We ran PBE0-D3(BJ) on the gas-phase reaction In(OAc)3 → In(OAc)2 + OAc and found that its shortest In-O separation between the reactant's central atom and its leaving ligand is 2.193 angstrom, its upper end of the range of In–O distances to the leaving ligand in the optimized reactant structure is 2.196 angstrom, its total Wiberg-Mayer bond order to the leaving ligand is 0.73, its sum of Bader atomic charges over the leaving ligand in the reactant is -0.66 e and its vertical electronic dissociation energy (unrelaxed fragments) is 410 kJ/mol. When Ge-H bond scission by HF in Ge(GeH3)F2-H (a Ge model cluster) in water (3 additional explicit H₂O, etchant at 1 mol L⁻¹, associative reaction path) is calculated with r2SCAN-D4/SMD//B3LYP-D4 (remark: this method missed its lab check), the reactant-complex free energy at 25 °C, referenced to the free reactants is 24.7 kJ/mol, the Gibbs energy of activation for TS1 measured from the separated reactants (Ge-F formation and H transfer, 25 °C) is 22.4 kJ/mol, the Gibbs energy of the addition intermediate at 25 °C measured from the isolated reactants is 20.9 kJ/mol, the ΔG(separated reactants → TS2) for Ge–H bond cleavage with transfer of H at 25 °C is 90.8 kJ/mol and the ΔG(separated reactants → product complex) at 25 °C is -11.1 kJ/mol. When MoCl5 adsorbed on a-SiO2 (4.1 Si-CH3/nm²) (supercell area 1.45 nm², p_gas = 10 Pa) is calculated with transition-state theory on r2SCAN+rVV10 (remark: not checked against measurements; one patch of a glass that a learned potential made; the slab may have a lower form), the lg θ_eq for molecular adsorption at 250 °C, with no reactions considered is -8.6. When a Zn atom (neighbours O at 1.96, 1.97, 1.98 and 2.11 Å; H at 1.74 Å; nearest metal Zn at 2.90 Å; 1.74 Å from the defect) at interstitial H (charge 0; as H on metal; nearest metals Zn at 1.7 Å, In at 2.5 Å, Zn at 3.1 Å, In at 3.1 Å and In at 3.3 Å) in amorphous phase of In-Ga-Zn-O with 5:1:6 cation stoichiometry is calculated with LAK on r2SCAN geometries (remark: a learned potential made the glass; the structure isn't a minimum in HSE06; this form is never the stable one in HSE06), the N_s↑ − N_s↓ in the atom's PAW sphere is -0.019 electrons, the n_p↑ − n_p↓ within the atomic PAW sphere is -0.010 electrons and the d spin density integrated over the atom's PAW sphere is 0.089 electrons. When lone tantalum atom on a free-standing one-layer 1T-HfSe2 membrane with one missing Se atom in the top face (where the adatom comes to rest from above, 2D periodic sheet model with 47 atoms) is calculated with HSE06+rVV10 on r2SCAN+rVV10 geometries, the highest occupied level relative to vacuum on the atom side is -5.31 eV and the E_LUMO − E_vac (atom side) is -4.56 eV. When the reaction O-H* + HfCp2Cl2 → O-Hf(C5H5)2Cl* + HCl (HfCp2Cl2 = dichlorobis(cyclopentadienyl)hafnium) at a full inhibitor layer of butanethiol (bound by BuSH + OH* → C4H9S* + H2O; 3.3 per nm²) on non-crystalline HfO2 with 6.7 surface OH groups per square nanometer (1.19 nm² periodic slab model) is calculated with rev-vdW-DF2//r2SCAN+rVV10 (remark: not checked against measurements; from a constrained structure, not a true saddle; one patch of a glass that a learned potential made; the products lie above the transition state; the top may be a constrained point on the way into the layer), the ΔE_TS (vs. separated reactants) is 0.98 eV and the transition-state destabilization by the inhibitor (positive if raised), inhibited minus uninhibited surface at their respective best sites is 1.32 eV. We ran HSE on W(i) in 4H-SiC (total spin moment of 1 μB in the +1 charge state and 0 μB in the 0 charge state) (remark: such barriers missed their lab check, and real ones can be far lower) and found that its ΔE_b for electron capture, q = +1 (classical, from potential energy curves along the configuration coordinate) is 0.59 eV, its Marcus activation energy for electron capture by the defect in charge state +1 is 0.34 eV and its E_b (Marcus), hole capture, q = 0 is 1.42 eV. When wurtzite GaN doped with 41.7% Sc on the cation sites ((0001) film, equibiaxial strain 0%, one SQS realization, cell contents Ga28Sc20N48) is calculated with r2SCAN+rVV10 (remark: not checked against measurements), the cell length a is 3.333 angstrom and the cell length c is 5.182 angstrom. When dissociative electron capture by gaseous SiFClI to give SiFCl + I⁻ is calculated with ωB97M-V//ωB97X-D3(BJ) (remark: not checked against measurements), the thermochemical onset at 0 K is -1.86 eV. When HCHO adsorbed on Si-terminated CoSi2(111) is calculated with detailed balance with unit sticking on r2SCAN+rVV10//rev-vdW-DF2 (remark: the same calculation in rev-vdW-DF2 missed its lab check on binding energies), the log10 of the desorption rate constant in s⁻¹ at 200 °C is 2.6, the log10 of the desorption rate constant in s⁻¹ at 300 °C is 5.1 and the log10 of the desorption rate constant in s⁻¹ at 400 °C is 6.9. We ran r2SCAN-D4//PBE0-D3(BJ) on the gas-phase reaction PFCl2 → PCl2 + F and found that its bond dissociation energy at 298 K (as an enthalpy) is 477.3 kJ/mol. When the reaction Al(C2H5)3Cl* → Al(C2H5)2Cl* + C2H5* on Al-terminated Al3Ta(110) is calculated with r2SCAN+rVV10//rev-vdW-DF2 (remark: the same calculation in rev-vdW-DF2 missed its lab check; only an estimate, as no saddle converged), the E_a from the adsorbed reactant is 0.53 eV. When the Ti–Rb pair (neutral atoms, isolated) (lowest state found, V(r)/(Z_1Z_2e²/4πε_0r)) is calculated with scalar-relativistic r2SCAN (remark: not checked against measurements; r2SCAN's free Ti atom has a configuration that isn't the lowest in CCSD(T)), the interatomic screening function at 2.8 Å separation is -6.65e-05. When cleavage of the Si–O bond in Si(CH3)(OH)2-OSi(OH)3, a molecular model of low-k organosilicate glass, by the HF2⁻ ion in water (3 additional explicit H₂O, etchant at 1 mol L⁻¹, associative reaction path) is calculated with ωB97M-V/C-PCM//B3LYP-D4 (remark: this method missed its lab check; in ωB97M-V/SMD it lies below a neighboring minimum, so is no barrier from that side), the free energy of the hydrogen-transfer transition state TS2 with respect to the isolated reactants at 25 °C is 43.0 kJ/mol. We ran ωB97M-V//ωB97X-D3(BJ) on ZrOI⁺ → I⁺ + ZrO in the gas phase (remark: not checked against measurements; includes a large, rough spin-orbit shift; a ground state's spin is unsure; spin-contaminated) and found that its ΔE_diss(0 K) is 6.57 eV. We ran r2SCAN-D4//ωB97X-D3(BJ) on the reaction AsS2(g) + e⁻ → AsS⁺(g) + S(g) + 2e⁻ (remark: not checked against measurements) and found that its thermochemical onset at 0 K is 10.93 eV. We ran HISS on N_O in a-InGaZnO4 (cooling rate 270 K/ps) (former O site (originally 2 × Zn at 2.00/2.00 Å, 1 × In at 2.09 Å, 1 × Ga at 2.26 Å)) (remark: a learned potential made the glass; not checked against measurements, and a related check on crystals missed; a single hole may be bound too weakly; one site in one model) and found that its E_c − ε(0/-) is 0.64 eV and its ε(0/-) − E_v is 2.52 eV. When gaseous GeH2(OMe)2 (name: dimethoxygermane) is calculated with ωB97X-D3(BJ), the zero point energy (ZPE) is 2.742 eV. When the etch step (*Ge)GeCl3 + HCl(g) → *GeH + GeCl4(g) (HCl breaking the last Ge-Ge back bond; once the site has reacted with 2 HCl) on (111) surface of germanium with one Cl atop every top-layer Ge atom (in-plane supercell area: 1.25 nm2) is calculated with r2SCAN+rVV10 (remark: this method missed its lab check on barriers; a barrierless path may exist; a lower path may exist; includes the strain of a crowded layer; its electronic state is in doubt; other bonds change too), the barrier height measured from the adsorbed state is 2.46 eV, the apparent activation barrier relative to the separated reactants is 2.28 eV, the reverse activation energy from the adsorbed products is 4.08 eV and the max_(i<j) (E_j − E_i) along the reaction path, including desorption is 2.46 eV. We ran ωB97M-V//ωB97X-D3(BJ) on the gas-phase dissociation Mo(tBu)F5⁺ (in loosely held pieces) → Mo(tBu)F4 + F⁺ (remark: not checked against measurements) and found that its ΔE_diss(0 K) is 13.52 eV. When EtOH adsorbed on Si(100)-(2×1), with one Cl on each dimer atom (adsorbed without dissociation, 0.85/nm²) is calculated with HSE06-D3//r2SCAN+rVV10 (remark: not checked against measurements), the adsorption energy E_ads (negative = exothermic) is -0.23 eV. When the surface reaction O2(ads) → 2 O(ads) on O-precovered tetragonal MoSi2(112) (Si termination, 12.1 O/nm²) (periodic surface cell of 1.24 square nanometres) is calculated with optB88-vdW//rev-vdW-DF2 (remark: the same calculation in rev-vdW-DF2 missed its lab check on clean surfaces' barriers; the surface itself rearranges; it may split as it lands; the layer has a lower arrangement that the search missed; the layer rearranges into a higher form than its reference, and a lower one may exist; may include a further rebuilding of the surface; the path may rise further; only an estimate, as no saddle converged), the E_a from the adsorbed reactant is 0.93 eV. When GaPdLu (No. 62) (r2SCAN-relaxed structure, b < a < c) is calculated with LAK + Boltzmann transport with a constant relaxation time (remark: the same calculation in r2SCAN missed its lab check on Hall coefficients for a constant mean free path; a component's sign depends on the scattering that is assumed; may not be converged; so anisotropic that a polycrystal's value can lie far from the mean), the ordinary low-field Hall coefficient R_H for B ∥ a at 295 K (negative for electrons) is 2.52 ×10⁻¹⁰ m³/C, the ordinary Hall coefficient for B ∥ b and ω_cτ ≪ 1 at 295 K (R_H < 0 for electrons) is -0.016 ×10⁻¹⁰ m³/C, the low-field ordinary R_H (295 K, H ∥ c) is -0.294 ×10⁻¹⁰ m³/C and the orientationally averaged weak-field ordinary Hall coefficient at 295 K is 0.738 ×10⁻¹⁰ m³/C. When subsurface interstitial C under the Co/Si-terminated CoSi(100) surface (1.3 C atoms/nm², most stable site 2.15 to 4.3 Å deep) is calculated with RPBE on rescaled rev-vdW-DF2 geometries (remark: the same calculation in rev-vdW-DF2 missed its lab check on pure metals; the clean slab may be magnetic), the E_abs (C reference: CH4(g) − 2 H2(g), exothermic if < 0) is 5.07 eV.